Computed values

According to DFT (r2SCAN), tetragonal SnCuNb4 (space group I422) has a cell volume per atom of 18 Å^3/atom.
According to TM, monoclinic AlAg4 (space group C2/m) has a computed bandgap of 0.0 eV.
According to DFT (r2SCAN), rhombohedral MgSe (magnesium selenide) (space group R3m) has a computed smallest direct gap of 3.351 eV. In the lab, MgSe (zinc blende, F-43m) shows a band gap of 4.05 eV (300 K).
According to evGW0@r²SCAN, monoclinic AgInS2 (silver indium disulfide) (space group C2/m) has a computed bandgap of 2.2 eV. As measured, AgInS2 (tetragonal chalcopyrite-type) has a band gap of 1.87 eV.
According to WC, rhombohedral Al2GaBAs4 (space group R3m) has a directionally averaged hole effective mass (harmonic mean) of 0.153 m0.
According to B1WC, monoclinic SnHg2GeAs2P2 (space group C2) has a mixing enthalpy with respect to I-4 Hg2SnGeP4 and I-4 Hg2SnGeAs4 of 6.390 meV/atom.
At the hybrid DFT (HSE06) level, tetragonal NiFeZrSi2 (space group I-4m2) shows a computed bandgap of 0.0 eV.
At the PET-OMat-S (machine-learned potential) level, tetragonal TiBa2S2Te2 (space group I4/mmm) shows a stiffness matrix element C44 of 8.88 GPa, a Poisson's ratio νH in the Hill approximation of 0.305, a longitudinal acoustic velocity (polycrystalline average) of 3.602 km/s, a polycrystalline transverse sound velocity of 1.908 km/s and an elastic Debye temperature θD of 204.2 K.
According to rVV10, monoclinic SbSeS (space group Cm) has an electron band mass of 0.21 m0.
At the PET-OMAD-S (machine-learned potential) level, orthorhombic AlGaCuZr (space group Pmmm) shows a lowest optical-branch frequency at the BZ center (negative for an imaginary mode) of 83.09 cm^-1.
According to DFT-LDA, trigonal TiPbS2Se2 (space group P3m1) has a ΔEf of -0.6 eV atom⁻¹.
At the DFT (PBEsol) level, orthorhombic VZnCaO4 (space group Imma) shows a computed bandgap of 0.0 eV.